{"compound": "ordered Hf₀.₅Zr₀.₅O₂", "space_group": "Pc", "system": "H interstitial defect paired with substitutional W on the Hf site, polar orthorhombic phase, Hf and Zr in alternate (001) planes, charge -1, C1 symmetry, local vibrational mode: the 3rd highest of 3", "method": "r²SCAN", "KE(defect H)/KE(mode)": 0.87, "squared amplitude of the normalised mass-weighted eigenvector on one O atom at a distance of 2.11 Å from the defect H": 0.06}
{"compound": "wurtzite GaN", "space_group": "P63mc", "system": "B on Ga's site next to Li on Ga's site, charge -2, C1 symmetry, local vibrational mode: the 4th highest of 8 found about its light atoms, mostly of atoms other than the defect's B, in a phonon gap", "method": "r²SCAN", "remark": "further local modes may be missing", "squared amplitude of the normalised mass-weighted eigenvector on one N atom at a distance of 1.72 Å from the defect B": 0.04}